cobalt telluride CoTe (P4/nmm), Cl-on-Te substitution (Cl_Te), 1 in 16
functional: PET-OMat-S (machine-learned potential)
remark: doubtful: it includes the strain energy of another functional's geometry
energy of substitution: 0.32 eV

NbVMo2B4 (Amm2), C substituting for B (site 1 of 3), 1 in 12
functional: GGA-PBEsol
energy of substitution: 1.85 eV

CsCl-type VRu, W-on-vanadium substitution (W_V), 1 in 16
functional: r2SCAN+rVV10
energy of substitution: 1.18 eV

Pb2 Se1 Te1 (Pmm2), Bi-on-Se substitution (Bi_Se), 1 in 8
functional: r2SCAN-L
remark: doubtful: it includes the strain energy of another functional's geometry
energy of substitution: 1.99 eV

yttrium scandium selenide YScSe2 (R-3m), S-on-Se substitution (S_Se), 1 in 14
functional: GGA-PBEsol
energy of substitution: -0.74 eV

barium calcium sulfide BaCaS2 (P63/mmc), Pb-on-Ca substitution (Pb_Ca), 1 in 8
functional: r²SCAN
energy of substitution: 3.53 eV

Ti4Ni3 intermetallic (R-3), Mn-on-Ti substitution (Mn_Ti) (site 1 of 3), 1 in 16
functional: r2SCAN+rVV10
energy of substitution: -1.01 eV

NbPt12Zn3 (P4/mmm), Al substituting for Pt (site 1 of 5), 1 in 24
functional: N12
remark: doubtful: it includes the strain energy of another functional's geometry
energy of substitution: -0.27 eV

indium aluminum phosphide InAlP2 (Pm), Pb-on-In substitution (Pb_In) (site 3 of 3), 1 in 6
functional: r2SCAN+rVV10
energy of substitution: 1.74 eV

molybdenum telluride Mo3Te4 (R-3), S-on-Te substitution (S_Te) (3-fold site), 1 in 16
functional: GGA-PBEsol
energy of substitution: -0.73 eV

La2PdCu3Al4 (P-4m2), Sn substituting for Al (site 1 of 3), 1 in 16
functional: r²SCAN
energy of substitution: -0.20 eV

VNi (P4/nmm), Au substituting for Ni, 1 in 16
functional: GGA-PBEsol
energy of substitution: 0.70 eV

Heusler TaCo2Al, Ni-on-Co substitution (Ni_Co), 1 in 16
functional: BEEF-vdW
remark: doubtful: it includes the strain energy of another functional's geometry
energy of substitution: 0.27 eV

PtPd2Ni9 intermetallic (P4/mmm), Zn-on-Pt substitution (Zn_Pt), 1 in 4
functional: r²SCAN
energy of substitution: -0.10 eV

mercury zinc telluride HgZn2Te3 (Pm), Ga-on-Zn substitution (Ga_Zn) (site 4 of 4), 1 in 8
functional: GGA-PBEsol
energy of substitution: 0.82 eV

indium aluminum telluride In2AlTe4 (I-42m), Zn-on-In substitution (Zn_In), 1 in 8
functional: LDA
energy of substitution: -0.71 eV

YScPd (Pnma), Co substituting for Pd, 1 in 8
functional: MACE-MPA-0 (machine-learned potential)
energy of substitution: 1.18 eV

ruthenium copper oxide Ru4Cu3O12 (Im-3), P-on-O substitution (P_O), 1 in 24
functional: MACE-MPA-0 (machine-learned potential)
energy of substitution: 1.52 eV

Hf3TiSe6Te2 (P2/m), I substituting for Se (next to 3 Hf), 1 in 24
functional: rVV10
energy of substitution: 0.12 eV

barium bismuth oxide BaBiO3 (R3), Se-on-Bi substitution (Se_Bi) (site 2 of 2), 1 in 8
functional: r2SCAN+D3(BJ)-ATM
energy of substitution: 1.03 eV

C2 Ge1 Hf4 Zn1 (P-6m2), Ti-on-Hf substitution (Ti_Hf) (site 2 of 2), 1 in 16
functional: GGA-PBEsol
energy of substitution: 0.08 eV

tantalum aluminum carbide Ta3AlC2 (P63/mmc), Cd-on-Ta substitution (Cd_Ta) (3-fold site), 1 in 24
functional: r²SCAN
energy of substitution: 3.65 eV

CaIr2Sn2 intermetallic (Cmme), Sr-on-Ca substitution (Sr_Ca), 1 in 6
functional: GGA-PBEsol
energy of substitution: -0.07 eV

barium yttrium copper telluride BaYCuTe3 (Cmcm), Br-on-Te substitution (Br_Te) (6-fold site), 1 in 18
functional: WC
remark: doubtful: it includes the strain energy of another functional's geometry
energy of substitution: -0.41 eV

MAX-phase Ta2GaC, Cl-on-C substitution (Cl_C), 1 in 8
functional: r²SCAN
energy of substitution: 5.03 eV

platinum nickel silicide PtNi3Si5 (P3m1), In-on-Si substitution (In_Si) (site 5 of 5), 1 in 20
functional: r2SCAN+SOC
energy of substitution: 1.47 eV

Mg3PtPd2Zn3 intermetallic (P-62m), Cd-on-Zn substitution (Cd_Zn), 1 in 9
functional: r²SCAN
energy of substitution: 0.13 eV

Mg5ZnGa2 (P63/mmc), Au substituting for Mg (4-fold site), 1 in 30
functional: rMS-RPBEl
remark: doubtful: it includes the strain energy of another functional's geometry
energy of substitution: -0.88 eV

Al4 As3 Sb1 (I-42m), P-on-As substitution (P_As) (site 1 of 2), 1 in 15
functional: r²SCAN
energy of substitution: -0.12 eV

C1 Ge7 (Pm), Ga-on-Ge substitution (Ga_Ge) (site 3 of 7), 1 in 28
functional: r²SCAN
energy of substitution: -0.11 eV

Ni2Al9 intermetallic (P21/c), Zn-on-Al substitution (Zn_Al) (site 5 of 5), 1 in 36
functional: GGA-PBEsol
energy of substitution: 0.21 eV

Cu2 Mg1 Se4 Si1 (Pmn21), Be-on-Cu substitution (Be_Cu), 1 in 8
functional: mBEEF
remark: doubtful: it includes the strain energy of another functional's geometry
energy of substitution: 1.00 eV